| Crystal | System | Functional | Remark | Result |
|---|---|---|---|---|
| interstitial H in a non-crystalline In-Ga-Zn mixed oxide (In:Ga:Zn = 5:1:3 by moles of metal) | sample-averaged | DD-PBE0 + transition-state theory with r2SCAN prefactors | a learned potential made the glass; the activation energy is too high, to judge by measurements | activation energy E_a for diffusion of the defect with charge +1 between 100 and 400 °C 1.39 eV |
| O vacancy in a-InGaZnO4 | structure 6, 168 atoms per cell | HSE06 (relaxed in HSE06) + transition-state theory with r2SCAN prefactors | a learned potential made the glass; not checked against measurements | activation energy E_a for diffusion of the defect with charge +2 between 100 and 400 °C 1.34 eV; log10 of the frequency factor D_0 for diffusion in cm²/s, charge +2, 100–400 °C -1.5 |
| interstitial H in a non-crystalline In-Ga-Zn mixed oxide (In:Ga:Zn = 10:1:1 by moles of metal) | sample-averaged | DD-PBE0 + transition-state theory with r2SCAN prefactors | a learned potential made the glass; the activation energy is too high, to judge by measurements | activation energy E_a for diffusion of the defect with charge +1 between 100 and 400 °C 1.43 eV |
| oxygen vacancy in amorphous In–Zn–O (In:Zn = 1:5) | sample-averaged | DD-PBE0 + transition-state theory with r2SCAN prefactors | a learned potential made the glass; not checked against measurements | activation energy E_a for diffusion of the defect with charge +2 between 100 and 400 °C 1.29 eV |